We ran HSE06 hybrid DFT on an Ir atom occupying an Al lattice site in tetragonal Al₂SbAs [P-4m2] (alloy with an ordered atomic arrangement) and found that its nearest-neighbour distance dNN of Ir (neighbour: As), charge +1 is 2.40 angstrom, its distance of the Ir atom from the lattice site, charge +1 is 0.21 angstrom, its nearest-neighbour distance dNN of Ir (neighbour: As), charge 0 is 2.40 angstrom, its distance of the Ir atom from the lattice site, charge 0 is 0.32 angstrom, its nearest-neighbour distance dNN of Ir (neighbour: As), charge -1 is 2.42 angstrom and its distance of the Ir atom from the lattice site, charge -1 is 0.28 angstrom.